Computed values

Crystal  Space group  System  Theory  Remark  Formation energy [eV]
CrPt₄PdP  No. 123  neutral palladium vacancy (V_Pd), 28-atom simulation cell, with respect to the elemental phases  SevenNet-0 (machine-learned potential)  -  0.97
Sr₂Zn₃Ga₄Si  No. 115  neutral gallium vacancy (V_Ga) (site 3 of 3), 30-atom simulation cell, with respect to the elemental phases  DFT (PBEsol)  -  1.15
IrPd₃Ni₄Si₈  No. 8  neutral native palladium interstitial (Pdᵢ), 32-atom simulation cell, with respect to the elemental phases  DFT (r2SCAN)  -  0.23
Cd₂Zn₂Se₃Te  No. 6  neutral lithium interstitial defect (Liᵢ), 32-atom simulation cell, with respect to the elemental phases  optB88-vdW  doubtful: it includes the strain energy of another functional's geometry  -0.01